{"formula": "CH3CHC(O)CHCHCHC* on Rh(111)", "xc": "rev-vdW-DF2", "shortest bond from adsorbate C to surface Rh [Å]": 1.96, "shortest bond from adsorbate O to surface Rh [Å]": 2.09, "longest C-C bond length within the adsorbate [Å]": 1.51, "C-O bond length within the adsorbate [Å]": 1.31}
{"formula": "CH2CHCHC/RhAl(110) with mixed Al/Rh termination", "xc": "rev-vdW-DF2", "shortest bond from adsorbate C to surface Rh [Å]": 2.04, "shortest bond from adsorbate C to surface Al [Å]": 2.08, "longest C-C bond length within the adsorbate [Å]": 1.49, "longest C-H bond length within the adsorbate [Å]": 1.10}
{"formula": "HCHO on MnP-type RhSi(011), Si-terminated, in the b < a < c axis setting", "xc": "rev-vdW-DF2", "shortest bond from adsorbate C to surface Rh [Å]": 2.18, "shortest bond from adsorbate C to surface Si [Å]": 2.38, "shortest bond from adsorbate O to surface Si [Å]": 1.68, "longest C-H bond length within the adsorbate [Å]": 1.11, "C-O bond length within the adsorbate [Å]": 1.43}